First-principles data

## cubic K4SnS4 [P-43m]
PBEsol results
density: 2.496 g/cm³
mean distance to the nearest neighbour: 2.756 Å
lattice constant a: 6.450 Å
mean distance from the K site to its 7 nearest neighbours: 3.274 Å

## NiAl2 [I4/mmm]
PBE results
density: 4.614 g/cm³
mean distance to the nearest neighbour: 2.550 Å
lattice constant a: 3.185 Å
lattice constant c: 7.996 Å
mean distance from the Ni site to its 8 nearest neighbours: 2.584 Å

## monoclinic Sc4HfGeSi2O14 [Cm]
r²SCAN results
density: 4.288 g/cm³
mean distance to the nearest neighbour: 1.785 Å
lattice constant a: 10.67 Å
lattice constant b: 8.678 Å
lattice constant c: 6.535 Å
β of the conventional cell: 114.5 °

## zinc telluride (ZnTe)
PBEsol results
density: 5.777 g/cm³
mean distance to the nearest neighbour: 2.621 Å
lattice constant a: 6.054 Å
mean distance from the Te site to its 4 nearest neighbours: 2.621 Å
measured: density = 5.64 g/cm³ (300 K), a = 6.108 Å (sphalerite)

## orthorhombic hafnium silicate (HfSiO4) [Cmmm]
PBEsol results
density: 7.373 g/cm³
mean distance to the nearest neighbour: 1.849 Å
lattice constant a: 6.334 Å
lattice constant b: 6.516 Å
lattice constant c: 2.953 Å
mean distance from the Hf site to its 6 nearest neighbours: 2.055 Å
measured: HfSiO4 (hafnon, zircon type, I41/amd): density = 7 g/cm³

## trigonal HfSiC2 [P3m1]
PBE results
density: 7.219 g/cm³
mean distance to the nearest neighbour: 1.992 Å
lattice constant a: 3.319 Å
mean distance from the Hf site to its 4 nearest neighbours: 2.130 Å

## orthorhombic Au4Ga4Se6TeS [Amm2]
PBE results
density: 4.627 g/cm³
mean distance to the nearest neighbour: 2.445 Å
lattice constant a: 6.313 Å
lattice constant b: 11.44 Å
lattice constant c: 16.90 Å
mean distance from the Au site to its 10 nearest neighbours: 3.255 Å

## HgBiO2 [R-3m]
PBE+D3(BJ) results
density: 9.358 g/cm³
mean distance to the nearest neighbour: 2.298 Å
lattice constant a: 3.609 Å
lattice constant c: 20.84 Å
shortest distance from Bi to another atom: 2.411 Å